First-principles data

crystal & case & theory & remark & per-cell infrared absorption intensity summed over x and y in the surface plane [km/mol] \\
\hline
otherwise H-covered Si(001)-2×1 & band of the scissor of GeH2 bonded to two Si (one mode per cell) at the reacting site before the step Cl* + H* → HCl(g) (with both atoms from the first of two neighbouring top atoms that aren't dimerised (SiH-Cl and GeH-H); each site atom also has an outer H), 2.4 nm² cell & PBEsol & not checked against measurements; rough, from few k-points & 2.8 \\